Relaxed structures from a DFT study of an ordered alloy with In on 1 of 16 Cu sites in Cu (Fm-3m); neutral Cu15In cell of symmetry Im-3m, in tension along [110]

They can include metastable forms, forms that only their symmetry keeps from distorting, and reference structures, such as a clean host or a free molecule. Many lattices were held, and may come from another functional.

The crystal with its guest (Cu15In), relaxed in r2SCAN with the lattice free:
{"group": "Im-3m", "cell": {"a": 7.273}, "sites": [["Cu", "6b", 0, 0, 0.5], ["Cu", "24h", 0, 0.2562, 0.2562], ["In", "2a", 0, 0, 0]]}

The crystal with its guest (Cu15In), relaxed in r2SCAN with its tensile strain held at 1% and its other strains free:
{"group": "Fmmm", "cell": {"a": 7.209, "b": 10.302, "c": 10.388}, "sites": [["Cu", "4b", 0, 0, 0.5], ["Cu", "8c", 0, 0.25, 0.25], ["Cu", "8h", 0, 0.2441, 0.5], ["Cu", "8i", 0, 0, 0.2556], ["Cu", "32p", 0.2436, 0.1281, 0.3716], ["In", "4a", 0, 0, 0]]}

The crystal with its guest (Cu15In), relaxed in r2SCAN with its tensile strain held at 2.5% and its other strains free:
{"group": "Fmmm", "cell": {"a": 7.109, "b": 10.332, "c": 10.543}, "sites": [["Cu", "4b", 0, 0, 0.5], ["Cu", "8c", 0, 0.25, 0.25], ["Cu", "8h", 0, 0.2445, 0.5], ["Cu", "8i", 0, 0, 0.2547], ["Cu", "32p", 0.2433, 0.1281, 0.3712], ["In", "4a", 0, 0, 0]]}

The crystal with its guest (Cu15In), relaxed in r2SCAN with its tensile strain held at 5% and its other strains free:
{"group": "Fmmm", "cell": {"a": 6.928, "b": 10.396, "c": 10.8}, "sites": [["Cu", "4b", 0, 0, 0.5], ["Cu", "8c", 0, 0.25, 0.25], ["Cu", "8h", 0, 0.2452, 0.5], ["Cu", "8i", 0, 0, 0.2528], ["Cu", "32p", 0.2425, 0.1282, 0.3706], ["In", "4a", 0, 0, 0]]}

The crystal with its guest (Cu15In), relaxed in r2SCAN with its tensile strain held at 7.5% and its other strains free:
{"group": "Fmmm", "cell": {"a": 6.713, "b": 10.494, "c": 11.057}, "sites": [["Cu", "4b", 0, 0, 0.5], ["Cu", "8c", 0, 0.25, 0.25], ["Cu", "8h", 0, 0.2463, 0.5], ["Cu", "8i", 0, 0, 0.2505], ["Cu", "32p", 0.2412, 0.1283, 0.37], ["In", "4a", 0, 0, 0]]}

The crystal with its guest (Cu15In), relaxed in r2SCAN with its tensile strain held at 6.25% and its other strains free:
{"group": "Fmmm", "cell": {"a": 6.825, "b": 10.438, "c": 10.928}, "sites": [["Cu", "4b", 0, 0, 0.5], ["Cu", "8c", 0, 0.25, 0.25], ["Cu", "8h", 0, 0.2457, 0.5], ["Cu", "8i", 0, 0, 0.2517], ["Cu", "32p", 0.2419, 0.1282, 0.3703], ["In", "4a", 0, 0, 0]]}

The crystal with its guest (Cu15In), relaxed in r2SCAN with its tensile strain held at 10% and its other strains free:
{"group": "Fmmm", "cell": {"a": 6.433, "b": 10.676, "c": 11.314}, "sites": [["Cu", "4b", 0, 0, 0.5], ["Cu", "8c", 0, 0.25, 0.25], ["Cu", "8h", 0, 0.2483, 0.5], ["Cu", "8i", 0, 0, 0.2481], ["Cu", "32p", 0.2392, 0.1285, 0.3699], ["In", "4a", 0, 0, 0]]}

The crystal with its guest (Cu15In), relaxed in PBEsol with the lattice free:
{"group": "Im-3m", "cell": {"a": 7.248}, "sites": [["Cu", "6b", 0, 0, 0.5], ["Cu", "24h", 0, 0.256, 0.256], ["In", "2a", 0, 0, 0]]}

The crystal with its guest (Cu15In), relaxed in PBEsol with its tensile strain held at 1% and its other strains free:
{"group": "Fmmm", "cell": {"a": 7.185, "b": 10.267, "c": 10.352}, "sites": [["Cu", "4a", 0, 0, 0], ["Cu", "8c", 0, 0.25, 0.25], ["Cu", "8h", 0, 0.2443, 0], ["Cu", "8i", 0, 0, 0.2446], ["Cu", "32p", 0.2438, 0.128, 0.1282], ["In", "4b", 0, 0, 0.5]]}

The crystal with its guest (Cu15In), relaxed in PBEsol with its tensile strain held at 2.5% and its other strains free:
{"group": "Fmmm", "cell": {"a": 7.089, "b": 10.291, "c": 10.506}, "sites": [["Cu", "4a", 0, 0, 0], ["Cu", "8c", 0, 0.25, 0.25], ["Cu", "8h", 0, 0.2447, 0], ["Cu", "8i", 0, 0, 0.2455], ["Cu", "32p", 0.2435, 0.128, 0.1286], ["In", "4b", 0, 0, 0.5]]}

The crystal with its guest (Cu15In), relaxed in PBEsol with its tensile strain held at 5% and its other strains free:
{"group": "Fmmm", "cell": {"a": 6.908, "b": 10.348, "c": 10.762}, "sites": [["Cu", "4a", 0, 0, 0], ["Cu", "8c", 0, 0.25, 0.25], ["Cu", "8h", 0, 0.2454, 0], ["Cu", "8i", 0, 0, 0.2474], ["Cu", "32p", 0.2427, 0.1281, 0.1293], ["In", "4b", 0, 0, 0.5]]}

The crystal with its guest (Cu15In), relaxed in PBEsol with its tensile strain held at 7.5% and its other strains free:
{"group": "Fmmm", "cell": {"a": 6.713, "b": 10.423, "c": 11.018}, "sites": [["Cu", "4a", 0, 0, 0], ["Cu", "8c", 0, 0.25, 0.25], ["Cu", "8h", 0, 0.2463, 0], ["Cu", "8i", 0, 0, 0.2495], ["Cu", "32p", 0.2416, 0.1281, 0.1298], ["In", "4b", 0, 0, 0.5]]}

The crystal with its guest (Cu15In), relaxed in PBEsol with its tensile strain held at 10% and its other strains free:
{"group": "Fmmm", "cell": {"a": 6.456, "b": 10.578, "c": 11.275}, "sites": [["Cu", "4a", 0, 0, 0], ["Cu", "8c", 0, 0.25, 0.25], ["Cu", "8h", 0, 0.248, 0], ["Cu", "8i", 0, 0, 0.2518], ["Cu", "32p", 0.2398, 0.1283, 0.13], ["In", "4b", 0, 0, 0.5]]}

The crystal with its guest (Cu15In), relaxed in PBEsol with its tensile strain held at 6.8% and its other strains free:
{"group": "Fmmm", "cell": {"a": 6.77, "b": 10.401, "c": 10.947}, "sites": [["Cu", "4a", 0, 0, 0], ["Cu", "8c", 0, 0.25, 0.25], ["Cu", "8h", 0, 0.246, 0], ["Cu", "8i", 0, 0, 0.2489], ["Cu", "32p", 0.242, 0.1281, 0.1297], ["In", "4b", 0, 0, 0.5]]}

The crystal with its guest (Cu15In), relaxed in PBEsol with its tensile strain held at 6.25% and its other strains free:
{"group": "Fmmm", "cell": {"a": 6.817, "b": 10.382, "c": 10.89}, "sites": [["Cu", "4a", 0, 0, 0], ["Cu", "8c", 0, 0.25, 0.25], ["Cu", "8h", 0, 0.2458, 0], ["Cu", "8i", 0, 0, 0.2484], ["Cu", "32p", 0.2423, 0.1281, 0.1296], ["In", "4b", 0, 0, 0.5]]}

The crystal with its guest (Cu15In), relaxed in RPBE with the lattice free:
{"group": "Im-3m", "cell": {"a": 7.474}, "sites": [["Cu", "6b", 0, 0, 0.5], ["Cu", "24h", 0, 0.2561, 0.2561], ["In", "2a", 0, 0, 0]]}

The crystal with its guest (Cu15In), relaxed in RPBE with its tensile strain held at 1% and its other strains free:
{"group": "Fmmm", "cell": {"a": 7.413, "b": 10.583, "c": 10.675}, "sites": [["Cu", "4a", 0, 0, 0], ["Cu", "8c", 0, 0.25, 0.25], ["Cu", "8h", 0, 0.2442, 0], ["Cu", "8i", 0, 0, 0.2445], ["Cu", "32p", 0.2438, 0.128, 0.1283], ["In", "4b", 0, 0, 0.5]]}

The crystal with its guest (Cu15In), relaxed in RPBE with its tensile strain held at 2.5% and its other strains free:
{"group": "Fmmm", "cell": {"a": 7.313, "b": 10.608, "c": 10.833}, "sites": [["Cu", "4a", 0, 0, 0], ["Cu", "8c", 0, 0.25, 0.25], ["Cu", "8h", 0, 0.2446, 0], ["Cu", "8i", 0, 0, 0.2454], ["Cu", "32p", 0.2434, 0.1281, 0.1287], ["In", "4b", 0, 0, 0.5]]}

The crystal with its guest (Cu15In), relaxed in RPBE with its tensile strain held at 5% and its other strains free:
{"group": "Fmmm", "cell": {"a": 7.14, "b": 10.658, "c": 11.098}, "sites": [["Cu", "4a", 0, 0, 0], ["Cu", "8c", 0, 0.25, 0.25], ["Cu", "8h", 0, 0.2452, 0], ["Cu", "8i", 0, 0, 0.2472], ["Cu", "32p", 0.2427, 0.1281, 0.1294], ["In", "4b", 0, 0, 0.5]]}

The crystal with its guest (Cu15In), relaxed in RPBE with its tensile strain held at 7.5% and its other strains free:
{"group": "Fmmm", "cell": {"a": 6.94, "b": 10.735, "c": 11.362}, "sites": [["Cu", "4a", 0, 0, 0], ["Cu", "8c", 0, 0.25, 0.25], ["Cu", "8h", 0, 0.2461, 0], ["Cu", "8i", 0, 0, 0.2494], ["Cu", "32p", 0.2416, 0.1281, 0.1299], ["In", "4b", 0, 0, 0.5]]}

The crystal with its guest (Cu15In), relaxed in RPBE with its tensile strain held at 10% and its other strains free:
{"group": "Fmmm", "cell": {"a": 6.701, "b": 10.859, "c": 11.626}, "sites": [["Cu", "4a", 0, 0, 0], ["Cu", "8c", 0, 0.25, 0.25], ["Cu", "8h", 0, 0.2474, 0], ["Cu", "8i", 0, 0, 0.2516], ["Cu", "32p", 0.24, 0.1282, 0.1302], ["In", "4b", 0, 0, 0.5]]}

The crystal with its guest (Cu15In), relaxed in RPBE with its tensile strain held at 6.25% and its other strains free:
{"group": "Fmmm", "cell": {"a": 7.047, "b": 10.693, "c": 11.23}, "sites": [["Cu", "4a", 0, 0, 0], ["Cu", "8c", 0, 0.25, 0.25], ["Cu", "8h", 0, 0.2456, 0], ["Cu", "8i", 0, 0, 0.2482], ["Cu", "32p", 0.2422, 0.1281, 0.1297], ["In", "4b", 0, 0, 0.5]]}
